Relaxed structures from a DFT study of a Si dangling bond (backed by two Si and one Ge) near the interface of SiO2 on Si0.5Ge0.5(001) strained to Si

They can include metastable forms and reference structures, such as a clean host or a free molecule. Learned potentials proposed many of the starting structures, and made any amorphous part.

A reaction's end (Ge44H8O70Si89), relaxed in r2SCAN:
211
Lattice="10.8886 0 0 0 10.8886 0 0.5626 0.159 30.5215" pbc="T T T"
O 2.88 8.147 0.141
O 8.398 2.636 0.269
Si 4.428 4.133 0.61
Si 1.716 7.067 0.602
Si 3.953 9.315 0.614
Si 1.343 1.288 0.749
Si 7.3 1.508 0.771
Si 7.535 7.361 0.783
Si 9.178 9.121 0.821
Si 9.46 3.752 0.867
Si 2.828 5.375 1.868
Ge 5.635 8.231 1.948
Ge 5.739 2.785 2.042
Si 8.332 5.488 1.999
Ge 0.176 8.216 1.992
Si 2.831 10.876 2.001
Ge 0.114 2.635 2.231
Si 8.289 10.823 2.17
Ge 4.224 6.755 3.308
Ge 4.234 1.384 3.364
Si 1.553 4.09 3.417
Ge 9.728 6.781 3.442
Si 1.52 9.552 3.442
Si 7.036 4.149 3.473
Si 6.882 9.545 3.509
Ge 9.634 1.26 3.603
Si 2.904 2.759 4.799
Ge 5.572 5.424 4.834
Si 2.898 8.168 4.751
Si 8.317 8.182 4.806
Si 8.329 2.765 4.876
Ge 0.188 5.397 4.872
Ge 0.167 10.795 4.949
Ge 5.538 10.897 4.887
Ge 1.564 1.378 6.237
Si 4.208 4.079 6.245
Ge 1.583 6.819 6.228
Ge 6.985 6.814 6.232
Si 4.166 9.505 6.232
Ge 6.971 1.392 6.263
Si 9.677 4.066 6.273
Si 9.623 9.475 6.285
Si 2.881 5.418 7.65
Si 8.31 5.404 7.632
Ge 5.589 8.206 7.641
Si 2.849 10.847 7.64
Ge 0.171 2.736 7.676
Ge 5.592 2.769 7.67
Ge 0.159 8.164 7.657
Si 8.3 10.86 7.652
Ge 4.188 1.353 9.026
Ge 9.657 6.762 9.044
Ge 9.643 1.344 9.074
Si 1.556 4.078 9.062
Si 6.992 4.092 9.069
Ge 4.213 6.804 9.068
Si 1.516 9.527 9.058
Si 6.958 9.543 9.061
Si 8.306 8.166 10.404
Si 2.892 2.74 10.455
Si 8.311 2.75 10.478
Ge 5.61 5.414 10.48
Ge 11.039 5.376 10.462
Si 2.86 8.204 10.457
Ge 11.03 10.84 10.487
Ge 5.559 10.886 10.455
Ge 1.543 6.777 11.85
Si 9.6 9.479 11.825
Ge 1.564 1.356 11.863
Ge 6.919 1.4 11.88
Si 4.226 4.068 11.873
Si 9.666 4.061 11.89
Ge 7.011 6.812 11.875
Si 4.173 9.568 11.861
Ge 10.961 8.113 13.214
Ge 5.586 8.241 13.203
Si 8.222 10.803 13.18
Ge 11.068 2.723 13.272
Si 2.911 5.409 13.257
Si 8.344 5.41 13.291
Si 2.867 10.884 13.327
Ge 5.563 2.788 13.378
Ge 9.603 1.245 14.513
Ge 4.265 6.847 14.625
Si 1.458 9.44 14.559
Si 1.59 4.074 14.655
Si 7.02 4.143 14.746
Si 6.914 9.536 14.672
Ge 4.173 1.389 14.828
Ge 9.643 6.776 14.762
Si 10.934 10.714 15.867
Si 8.369 2.654 15.976
Si 2.8 8.163 15.97
Ge 11.128 5.384 16.094
Ge 5.811 5.705 16.114
Si 8.264 8.232 16.077
Si 3.02 2.991 16.216
Ge 5.614 10.876 16.181
O 1.084 0.875 16.58
Si 10.081 3.605 17.244
Si 7.311 1.151 17.424
Si 4.23 4.595 17.352
Si 1.829 6.576 17.399
Si 3.977 9.59 17.366
Si 9.438 9.742 17.372
Si 0.804 1.999 17.715
O 2.299 2.65 17.708
Ge 6.939 7.175 17.76
O 3.069 5.629 17.909
O 8.412 10.918 17.916
H 3.062 10.545 18.054
O 5.011 3.953 18.627
H 9.673 3.992 18.605
O 6.794 1.978 18.732
O 1.117 7.201 18.723
O 9.999 8.95 18.696
Si 5.338 8.541 18.898
O 11.209 1.215 19.044
Si 6.319 3.384 19.378
O 7.552 4.447 19.376
O 9.6 6.402 19.455
Si 10.64 7.659 19.451
Si 8.015 6.003 19.605
O 5.938 9.84 19.729
O 4.759 7.518 20.052
Si 10.926 1.248 20.632
O 5.848 3.104 20.882
O 11.047 8.133 20.943
O 9.337 1.193 21.002
O 0.674 2.618 21.173
O 7.701 6.307 21.174
Si 5.639 10.411 21.223
O 0.706 10.783 21.236
O 4.64 0.79 21.273
O 3.259 2.992 21.513
Si 4.709 2.343 21.735
Si 4.569 7.67 21.661
O 7.039 10.907 21.834
O 1.574 4.99 21.922
Si 10.941 9.446 21.886
O 3.04 7.284 22.018
Si 8.595 0.258 22.114
Si 1.782 3.369 22.07
O 4.941 9.203 22.057
O 9.358 9.719 22.128
O 5.53 6.677 22.491
Si 7.022 6.072 22.629
Si 2.31 6.1 22.846
O 6.966 4.509 23.066
O 5.198 2.506 23.274
O 0.806 9.195 23.284
O 8.732 0.954 23.558
O 1.526 2.837 23.573
O 3.451 5.259 23.629
O 7.814 6.856 23.782
O 1.329 6.731 23.96
Si 6.202 3.497 24.079
H 1.982 3.249 24.314
Si 0.65 8.111 24.471
O 9.99 7.831 24.724
O 7.225 2.596 24.941
Si 8.084 1.226 25.004
O 5.356 4.385 25.139
Si 3.931 5.132 25.154
Si 8.577 7.231 25.157
O 7.121 10.866 25.43
O 2.776 4.205 25.832
O 4.056 6.588 25.828
O 1.336 8.659 25.814
O 7.675 8.324 25.925
O 9.325 1.441 26.02
O 8.786 5.866 26.031
O 5.28 8.952 26.286
Si 6.783 9.581 26.366
H 2.88 10.567 26.402
O 0.796 2.671 26.684
Si 4.505 7.676 26.943
Si 2.148 9.437 26.978
Si 10.174 2.234 27.136
Si 2.095 3.525 27.129
O 9.724 8.555 27.429
O 9.378 3.616 27.465
Si 9.016 5.203 27.485
O 3.178 8.327 27.608
O 3.207 2.575 27.818
O 5.355 4.159 27.901
H 10.366 8.001 27.88
O 6.971 10.128 27.904
O 5.431 6.855 28.008
H 9.151 8.849 28.145
O 1.18 10.007 28.148
O 5.486 1.449 28.238
O 1.722 4.715 28.152
O 10.272 5.965 28.217
O 7.652 5.398 28.331
O 10.352 1.194 28.375
Si 4.655 2.812 28.497
Si 6.061 5.47 28.579
Si 6.222 0.201 28.983
Si 0.655 5.463 29.096
Si 11.053 10.814 29.11
O 1.427 6.695 29.809
O 9.948 9.813 29.779
O 5.132 10.199 29.796
H 7.809 7.308 29.866
O 7.304 0.856 29.987
O 4.503 3.115 30.084
O 10.968 4.406 30.156
O 5.781 5.394 30.185
H 2.492 2.377 30.306
O 0.964 0.426 30.414

A reaction's end (Ge44H8O70Si89), relaxed in r2SCAN:
211
Lattice="10.8886 0 0 0 10.8886 0 0.5626 0.159 30.5215" pbc="T T T"
O 2.867 8.137 0.098
O 8.403 2.636 0.253
Si 1.702 7.065 0.581
Si 3.948 9.304 0.575
Si 1.337 1.169 0.727
Si 7.279 1.513 0.705
Si 4.387 4.207 0.663
Si 7.587 7.209 0.841
Si 9.182 9.027 0.788
Si 9.474 3.736 0.872
Si 2.803 5.409 1.914
Ge 5.648 8.164 1.881
Ge 5.737 2.79 2.014
Ge 0.182 8.191 1.998
Si 2.836 10.814 2.016
Si 8.378 5.412 2.124
Si 8.272 10.781 2.081
Ge 0.151 2.591 2.18
Ge 4.242 1.366 3.34
Ge 4.233 6.766 3.32
Si 1.554 4.055 3.416
Ge 9.628 1.22 3.535
Si 7.034 4.087 3.516
Ge 9.779 6.748 3.49
Si 1.523 9.514 3.462
Si 6.889 9.499 3.453
Si 2.918 2.734 4.792
Ge 5.572 5.404 4.837
Si 2.908 8.149 4.777
Si 8.329 8.162 4.794
Ge 5.558 10.862 4.85
Si 8.344 2.701 4.877
Ge 0.224 5.359 4.906
Ge 0.154 10.781 4.929
Ge 1.565 1.356 6.223
Si 4.217 4.055 6.248
Ge 6.997 6.795 6.225
Si 4.186 9.496 6.231
Ge 6.986 1.338 6.261
Si 9.684 4.028 6.272
Ge 1.616 6.784 6.254
Si 9.631 9.453 6.28
Si 8.323 5.38 7.627
Ge 5.606 8.19 7.641
Si 2.86 10.835 7.633
Ge 0.187 2.715 7.679
Ge 5.614 2.741 7.659
Si 2.908 5.39 7.673
Ge 0.174 8.143 7.652
Si 8.315 10.828 7.664
Ge 4.2 1.339 9.023
Ge 9.671 6.742 9.041
Ge 9.659 1.323 9.078
Si 1.57 4.056 9.072
Si 7.008 4.07 9.068
Ge 4.239 6.789 9.077
Si 1.534 9.508 9.056
Si 6.973 9.519 9.071
Si 8.325 8.146 10.41
Si 2.913 2.725 10.463
Si 8.332 2.736 10.481
Ge 5.635 5.399 10.487
Ge 11.056 5.363 10.466
Si 2.88 8.192 10.46
Ge 11.051 10.823 10.491
Ge 5.573 10.874 10.455
Si 9.62 9.463 11.83
Ge 1.585 1.341 11.87
Ge 6.936 1.389 11.881
Si 4.246 4.058 11.881
Si 9.686 4.051 11.897
Ge 1.563 6.766 11.854
Ge 7.033 6.797 11.888
Si 4.192 9.557 11.868
Ge 10.983 8.102 13.223
Ge 5.61 8.235 13.213
Si 8.24 10.792 13.181
Ge 11.094 2.717 13.277
Si 2.934 5.404 13.265
Si 8.369 5.403 13.305
Si 2.89 10.875 13.337
Ge 5.59 2.784 13.384
Ge 9.621 1.239 14.508
Ge 4.289 6.844 14.639
Si 1.481 9.43 14.567
Si 1.615 4.072 14.665
Si 6.936 9.532 14.686
Ge 4.2 1.388 14.832
Si 7.043 4.141 14.76
Ge 9.666 6.77 14.779
Si 10.959 10.717 15.863
Si 8.401 2.652 15.978
Si 2.823 8.16 15.985
Ge 11.155 5.38 16.111
Ge 5.844 5.713 16.136
Si 8.292 8.235 16.096
Si 3.058 2.995 16.22
Ge 5.643 10.883 16.194
O 1.113 0.896 16.545
Si 10.108 3.599 17.26
Si 7.344 1.164 17.437
Si 4.261 4.601 17.369
Si 1.854 6.575 17.42
Si 3.995 9.602 17.371
Si 9.47 9.755 17.38
Si 0.844 1.995 17.706
O 2.337 2.646 17.71
Ge 6.966 7.192 17.795
O 3.095 5.628 17.93
O 8.44 10.926 17.93
H 3.077 10.556 18.054
O 5.049 3.969 18.647
H 9.682 3.984 18.618
O 6.848 2.012 18.743
O 1.14 7.199 18.747
O 10.032 8.962 18.705
Si 5.356 8.565 18.909
O 0.392 1.171 19.024
Si 6.362 3.411 19.398
O 7.583 4.488 19.438
O 9.622 6.424 19.505
Si 10.668 7.676 19.469
Si 8.037 6.043 19.676
O 5.958 9.867 19.74
O 4.772 7.551 20.072
Si 10.965 1.255 20.602
O 9.365 1.204 20.922
O 5.893 3.123 20.902
O 11.068 8.166 20.96
O 0.7 2.644 21.114
Si 5.661 10.447 21.229
O 4.654 0.82 21.279
O 7.75 6.349 21.262
O 0.729 10.813 21.275
O 3.285 3.026 21.478
Si 4.729 2.376 21.729
Si 4.58 7.711 21.678
O 7.059 10.965 21.83
O 1.607 5.01 21.895
Si 10.944 9.476 21.903
Si 1.802 3.386 22.028
O 3.053 7.319 22.04
Si 8.622 0.319 22.07
O 4.963 9.242 22.073
O 9.361 9.766 22.131
O 5.533 6.718 22.514
Si 7.029 6.147 22.705
Si 2.328 6.111 22.838
O 6.986 4.59 23.169
O 5.194 2.56 23.272
O 0.766 9.199 23.318
O 8.8 1.093 23.475
O 1.534 2.835 23.52
O 3.462 5.28 23.643
O 1.31 6.717 23.934
O 7.736 7.004 23.889
Si 6.194 3.525 24.109
H 1.982 3.228 24.277
Si 0.663 8.091 24.484
Si 8.097 1.229 24.916
O 7.203 2.577 24.939
O 10.024 7.798 24.851
O 5.324 4.365 25.186
Si 3.892 5.101 25.18
Si 8.573 7.267 25.249
O 7.195 10.77 25.151
O 2.716 4.161 25.795
O 1.407 8.633 25.795
O 3.993 6.534 25.908
O 9.266 1.395 26.025
O 5.398 8.813 26.045
O 8.698 5.86 26.06
O 7.909 8.43 26.192
Si 6.799 9.63 26.239
H 2.812 10.663 26.363
O 0.713 2.649 26.644
Si 4.547 7.697 26.881
Si 2.166 9.481 26.942
Si 10.112 2.201 27.14
Si 1.964 3.565 27.099
O 9.337 3.598 27.475
Si 8.932 5.175 27.512
O 3.301 8.475 27.558
O 6.704 10.449 27.627
O 3.029 2.658 27.899
O 5.122 4.284 27.93
O 1.526 4.815 28.011
O 5.489 6.959 28.007
O 1.11 9.967 28.072
O 5.324 1.595 28.321
O 7.534 5.294 28.31
O 10.107 6.03 28.263
O 10.312 1.145 28.37
Si 4.472 2.925 28.569
Si 5.967 5.506 28.596
Si 6.1 0.301 28.942
H 6.899 8.367 29.004
Si 0.546 5.535 29.07
H 8.216 9.172 29.128
Si 11.017 10.748 29.091
O 7.362 9.005 29.56
O 9.94 9.671 29.696
O 1.403 6.71 29.784
O 5.009 10.294 29.762
O 7.254 0.94 29.886
H 8.067 6.755 30.03
O 4.334 3.252 30.147
O 10.93 4.453 30.145
H 2.499 2.164 30.219
O 5.712 5.466 30.201
O 0.899 0.317 30.425

A reaction's end (Ge44H8O70Si89), relaxed in r2SCAN:
211
Lattice="10.8886 0 0 0 10.8886 0 0.5626 0.159 30.5215" pbc="T T T"
O 2.874 8.184 0.139
O 8.364 2.686 0.247
Si 4.425 4.158 0.598
Si 1.723 7.076 0.555
Si 3.923 9.358 0.645
Si 1.296 1.274 0.696
Si 7.29 1.553 0.789
Si 9.406 3.831 0.827
Si 7.404 7.491 0.834
Si 9.128 9.182 0.857
Si 2.83 5.415 1.859
Si 2.786 0.029 1.999
Ge 5.704 2.806 2.045
Si 8.24 5.544 1.964
Ge 0.145 8.223 1.95
Ge 5.556 8.302 2.044
Ge 0.082 2.683 2.158
Si 8.28 10.894 2.199
Ge 4.179 6.783 3.349
Ge 4.204 1.405 3.367
Si 1.534 4.112 3.379
Ge 9.68 6.806 3.409
Si 1.483 9.563 3.42
Si 7.002 4.183 3.466
Si 6.868 9.608 3.541
Ge 9.638 1.331 3.6
Si 2.876 2.79 4.789
Ge 0.154 5.418 4.837
Ge 5.549 5.449 4.845
Si 2.852 8.198 4.765
Si 8.3 8.216 4.805
Ge 5.512 0.053 4.912
Si 8.308 2.811 4.874
Ge 0.147 10.825 4.932
Ge 1.547 1.401 6.23
Si 4.178 4.106 6.246
Ge 1.537 6.84 6.222
Ge 6.968 6.844 6.232
Si 4.139 9.531 6.237
Ge 6.951 1.438 6.269
Si 9.658 4.101 6.27
Si 9.603 9.512 6.28
Si 2.849 5.447 7.645
Si 8.294 5.436 7.635
Ge 5.567 8.232 7.642
Si 2.83 10.876 7.644
Ge 0.15 2.761 7.668
Ge 5.569 2.806 7.678
Ge 11.02 8.195 7.657
Si 8.277 10.893 7.651
Ge 4.172 1.379 9.03
Ge 9.638 6.792 9.049
Ge 9.625 1.37 9.074
Si 1.536 4.1 9.06
Si 6.975 4.123 9.074
Ge 4.191 6.827 9.066
Si 1.499 9.55 9.06
Si 6.939 9.57 9.06
Si 8.287 8.193 10.408
Si 2.876 2.765 10.457
Si 8.296 2.775 10.48
Ge 5.591 5.441 10.485
Ge 11.023 5.4 10.462
Si 2.845 8.228 10.46
Ge 5.544 10.91 10.459
Ge 11.012 10.863 10.489
Si 9.585 9.5 11.83
Ge 1.551 1.377 11.865
Ge 6.907 1.42 11.884
Si 4.213 4.088 11.878
Si 9.654 4.084 11.894
Ge 1.532 6.796 11.853
Ge 6.996 6.836 11.881
Si 4.161 9.589 11.867
Ge 10.948 8.129 13.216
Ge 5.577 8.264 13.213
Si 8.209 10.822 13.187
Ge 11.058 2.743 13.276
Si 2.9 5.429 13.264
Si 8.331 5.432 13.295
Si 2.855 10.904 13.331
Ge 5.553 2.808 13.383
Ge 9.595 1.261 14.517
Ge 4.262 6.862 14.632
Si 1.448 9.455 14.56
Si 1.584 4.089 14.662
Si 6.906 9.554 14.686
Ge 4.166 1.406 14.833
Si 7.014 4.159 14.752
Ge 9.635 6.79 14.771
Si 10.928 10.731 15.87
Si 8.365 2.669 15.982
Si 2.792 8.177 15.969
Ge 11.119 5.392 16.104
Ge 5.811 5.72 16.126
Si 8.263 8.249 16.091
Si 3.018 3.007 16.224
Ge 5.606 10.895 16.194
O 1.083 0.898 16.567
Si 10.077 3.61 17.262
Si 7.307 1.171 17.436
Si 4.23 4.61 17.364
Si 1.826 6.588 17.397
Si 3.966 9.601 17.369
Si 9.437 9.762 17.386
Si 0.807 2.003 17.722
O 2.298 2.661 17.716
Ge 6.946 7.185 17.779
O 3.066 5.644 17.914
O 8.408 10.937 17.928
H 3.053 10.547 18.07
O 5.011 3.977 18.645
H 9.658 3.998 18.62
O 6.802 2.009 18.744
O 1.115 7.219 18.719
O 9.996 8.969 18.714
Si 5.333 8.544 18.89
O 11.236 1.185 19.042
Si 6.321 3.41 19.396
O 7.548 4.479 19.421
O 9.603 6.416 19.47
Si 10.643 7.672 19.455
Si 8.02 6.03 19.656
O 5.931 9.842 19.723
O 4.766 7.513 20.046
Si 10.949 1.22 20.629
O 5.855 3.124 20.902
O 9.357 1.16 20.985
O 11.062 8.127 20.95
O 0.695 2.593 21.165
O 7.758 6.322 21.247
Si 5.652 10.399 21.224
O 4.672 0.789 21.295
O 0.73 10.765 21.26
O 3.277 2.959 21.561
Si 4.578 7.659 21.654
Si 4.74 2.339 21.762
O 7.063 10.868 21.825
O 1.602 4.964 21.897
Si 10.961 9.428 21.905
O 3.052 7.265 22.012
Si 8.613 0.239 22.105
Si 1.789 3.345 22.076
O 4.949 9.19 22.056
O 9.381 9.704 22.158
O 5.535 6.66 22.481
Si 7.035 6.104 22.687
Si 2.343 6.062 22.827
O 7.022 4.547 23.16
O 5.264 2.501 23.289
O 0.816 9.15 23.305
O 8.731 0.968 23.532
O 1.493 2.84 23.58
O 3.488 5.222 23.608
O 1.356 6.673 23.946
O 7.727 6.975 23.867
Si 6.247 3.487 24.125
H 1.943 3.254 24.324
Si 0.692 8.046 24.476
O 10.042 7.745 24.779
Si 8.13 1.193 25.004
O 7.253 2.557 24.986
Si 3.942 5.109 25.145
O 5.359 4.347 25.172
Si 8.606 7.197 25.206
O 7.231 10.789 25.45
O 2.764 4.21 25.817
O 4.068 6.576 25.796
O 1.395 8.588 25.809
O 9.404 1.379 25.981
O 8.747 5.769 25.975
O 7.975 8.327 26.2
O 5.457 8.836 26.218
Si 6.912 9.534 26.433
H 2.803 10.583 26.475
O 0.869 2.581 26.668
Si 4.588 7.636 26.908
Si 2.154 9.377 26.998
Si 10.242 2.163 27.111
Si 2.145 3.469 27.114
O 9.446 3.543 27.423
Si 9.081 5.126 27.427
O 3.292 8.35 27.578
O 3.304 2.545 27.746
O 5.451 4.15 27.924
O 10.397 5.93 27.987
O 5.499 6.796 27.954
O 6.981 10.117 27.959
O 1.075 9.824 28.132
O 1.764 4.594 28.194
O 10.386 1.12 28.35
O 5.545 1.461 28.273
O 7.759 5.312 28.335
Si 4.708 2.826 28.497
Si 6.171 5.464 28.597
Si 6.239 0.207 29.028
Si 0.695 5.47 29.016
Si 11.024 10.718 29.106
H 7.906 8.295 29.194
O 1.563 6.654 29.71
H 9.886 7.138 29.704
O 7.53 7.606 29.755
O 9.873 9.768 29.765
O 5.13 10.229 29.834
O 7.33 0.839 30.03
O 4.461 3.154 30.071
O 10.873 4.526 30.106
H 2.434 2.319 30.202
O 5.849 5.384 30.197
O 0.971 0.327 30.392
H 10.189 7.072 30.38

A reaction's end (Ge44H8O70Si89), relaxed in r2SCAN:
211
Lattice="10.8886 0 0 0 10.8886 0 0.5626 0.159 30.5215" pbc="T T T"
O 2.885 8.213 0.139
O 8.349 2.71 0.246
Si 1.732 7.096 0.526
Si 4.447 4.184 0.583
Si 3.934 9.382 0.643
Si 1.316 1.297 0.681
Si 7.282 1.57 0.776
Si 9.394 3.868 0.787
Si 7.408 7.463 0.902
Si 9.111 9.168 0.858
Si 2.844 5.44 1.839
Ge 0.143 8.218 1.938
Si 2.788 0.042 1.997
Ge 5.701 2.817 2.04
Si 8.263 5.546 2.007
Ge 0.092 2.726 2.111
Ge 5.553 8.328 2.051
Si 8.279 0.018 2.175
Ge 4.182 6.796 3.345
Ge 4.207 1.415 3.366
Si 1.55 4.128 3.36
Ge 9.707 6.811 3.427
Si 1.479 9.566 3.407
Si 6.999 4.184 3.473
Si 6.88 9.625 3.538
Ge 9.653 1.354 3.558
Si 2.879 2.802 4.78
Ge 0.178 5.421 4.84
Ge 5.549 5.461 4.844
Si 2.852 8.209 4.758
Si 8.31 8.225 4.801
Ge 5.519 0.065 4.908
Si 8.319 2.811 4.862
Ge 0.148 10.844 4.91
Ge 1.55 1.409 6.219
Si 4.18 4.115 6.241
Ge 1.55 6.849 6.224
Ge 6.974 6.853 6.225
Si 4.145 9.539 6.229
Ge 6.962 1.445 6.264
Si 9.667 4.104 6.261
Si 9.61 9.528 6.269
Si 8.301 5.441 7.625
Si 2.856 5.452 7.646
Ge 5.57 8.238 7.635
Ge 11.024 8.205 7.647
Si 2.833 10.883 7.635
Si 8.282 10.897 7.647
Ge 0.154 2.763 7.663
Ge 5.574 2.813 7.669
Ge 4.178 1.384 9.022
Ge 9.642 6.798 9.039
Ge 9.631 1.373 9.07
Si 1.54 4.103 9.055
Si 6.981 4.128 9.066
Ge 4.198 6.832 9.062
Si 1.504 9.556 9.052
Si 6.942 9.573 9.054
Si 8.288 8.194 10.402
Si 2.879 2.767 10.45
Si 8.298 2.777 10.473
Ge 5.596 5.443 10.479
Ge 11.025 5.403 10.455
Si 2.848 8.231 10.453
Ge 5.546 10.912 10.452
Ge 11.015 10.863 10.484
Ge 1.534 6.797 11.845
Si 9.588 9.499 11.824
Ge 1.554 1.377 11.859
Ge 6.911 1.42 11.878
Si 4.217 4.089 11.871
Si 9.656 4.085 11.887
Ge 7 6.836 11.877
Si 4.163 9.59 11.86
Ge 10.947 8.125 13.211
Ge 5.577 8.262 13.206
Si 8.213 10.821 13.182
Ge 11.057 2.741 13.27
Si 2.901 5.427 13.256
Si 8.333 5.429 13.291
Si 2.855 10.902 13.325
Ge 5.556 2.807 13.376
Ge 9.596 1.259 14.517
Ge 4.26 6.86 14.625
Si 1.446 9.453 14.553
Si 1.583 4.086 14.654
Si 7.017 4.154 14.748
Si 6.909 9.549 14.678
Ge 4.169 1.403 14.823
Ge 9.637 6.784 14.768
Si 10.927 10.723 15.87
Si 8.365 2.664 15.985
Si 2.785 8.172 15.962
Ge 11.118 5.381 16.102
Ge 5.809 5.713 16.116
Si 8.261 8.241 16.087
Si 3.017 3.002 16.211
Ge 5.607 10.89 16.182
O 1.085 0.882 16.575
Si 10.083 3.595 17.266
Si 7.304 1.16 17.433
Si 4.225 4.604 17.352
Si 1.821 6.582 17.394
Si 3.964 9.599 17.351
Si 9.435 9.75 17.384
Si 0.817 1.989 17.728
O 2.304 2.654 17.706
Ge 6.941 7.172 17.77
O 3.064 5.639 17.906
O 8.407 10.928 17.924
H 3.057 10.545 18.061
O 5.003 3.963 18.63
H 9.67 3.989 18.625
O 6.787 1.987 18.743
O 1.108 7.206 18.718
O 9.993 8.957 18.713
Si 5.322 8.53 18.867
O 0.383 1.177 19.06
Si 6.309 3.395 19.386
O 7.543 4.457 19.395
O 9.592 6.402 19.462
Si 10.634 7.657 19.454
Si 8.011 6.007 19.644
O 5.931 9.821 19.704
O 4.73 7.507 20.015
Si 10.954 1.191 20.641
O 5.841 3.125 20.894
O 9.353 1.124 20.954
O 11.045 8.101 20.954
O 0.687 2.555 21.213
O 7.742 6.277 21.236
Si 5.64 10.382 21.2
O 4.667 0.777 21.258
O 0.72 10.731 21.278
O 3.27 2.934 21.584
Si 4.549 7.649 21.624
Si 4.739 2.318 21.755
O 7.048 10.849 21.808
O 1.597 4.933 21.923
Si 10.938 9.397 21.917
O 3.029 7.244 21.994
O 4.922 9.179 22.028
Si 8.599 0.22 22.081
Si 1.786 3.315 22.112
O 9.357 9.68 22.152
O 5.51 6.647 22.44
Si 7.002 6.09 22.671
Si 2.347 6.042 22.833
O 6.974 4.549 23.193
O 5.283 2.45 23.276
O 0.766 9.111 23.33
O 8.725 0.972 23.494
O 1.505 2.823 23.623
O 3.504 5.221 23.616
O 7.691 7 23.824
O 1.374 6.65 23.961
Si 6.227 3.45 24.138
H 1.901 3.284 24.37
Si 0.669 7.997 24.495
O 10.032 7.634 24.796
Si 8.151 1.177 24.979
O 7.261 2.535 24.985
O 5.295 4.247 25.198
Si 3.925 5.095 25.162
Si 8.56 7.154 25.177
O 7.271 10.761 25.426
O 2.683 4.303 25.849
O 4.147 6.554 25.809
O 1.358 8.551 25.835
O 9.453 1.349 25.927
O 8.596 5.689 25.897
O 7.982 8.296 26.19
O 5.479 8.838 26.225
Si 6.941 9.525 26.43
H 2.799 10.551 26.434
O 0.817 2.68 26.752
Si 4.627 7.632 26.917
Si 2.163 9.352 26.987
Si 10.203 2.156 27.106
Si 2.109 3.571 27.18
Si 9.06 5.058 27.319
O 9.255 3.449 27.395
O 3.311 8.334 27.563
O 3.325 2.64 27.711
O 10.495 5.738 27.662
O 5.586 4.131 27.914
O 6.997 10.141 27.939
O 5.554 6.817 27.988
O 1.104 9.818 28.14
O 10.361 1.09 28.328
O 5.515 1.454 28.259
O 1.784 4.647 28.312
O 7.857 5.465 28.37
Si 4.734 2.853 28.469
Si 6.233 5.465 28.592
Si 6.247 0.217 29.008
Si 0.607 5.59 28.984
Si 11.046 10.726 29.097
H 9.193 6.805 29.347
H 10.226 7.948 29.318
O 1.62 6.697 29.664
O 10.08 7.045 29.66
O 9.93 9.723 29.753
O 5.159 10.225 29.828
O 7.332 0.874 30.003
O 4.481 3.203 30.037
O 10.764 4.577 30.018
H 7.572 7.469 29.998
H 2.487 2.308 30.179
O 5.91 5.392 30.19
O 0.967 0.362 30.382
